{"formula": "Al_Si–H complex near the interface between SiO₂ and the polar faces of 4H-SiC", "case": "0.6 Å from the SiO₂/4H-SiC(0001) Si-face interface (interface 1), on the 4H-SiC side", "xc": "DFT-r2SCAN", "remark": "one site in one model; shallow levels aren't counted; its depth differs with its charge", "charge state stable throughout the bandgap of 4H-SiC [e]": 0.00}